DFT results

SnAg$_{2}$GeSi$_{2}$P$_{6}$ (space group P1) | DFT (PBEsol) | polycrystalline P-wave velocity: 5.396 km s⁻¹ | shear sound speed (polycrystalline): 2.773 km s⁻¹ | Debye temperature derived from elastic moduli: 336.8 K
Ni6SnTeSe (space group I4mm), (100) surface, 3.7 Å film | HSEsol | average DOS within approximately ±0.2 eV of the Fermi level: 0.442 states/eV per atom